Compound & Symmetry & System & Functional & Computed width of the largest electronic gap close to E_F [eV] & Computed occupied-unoccupied gap [eV] \\
\hline
CuZnGaSe3 & Cm & In_Zn, 1 out of 6 & DFT (r2SCAN) & 0.275 & 0.000 \\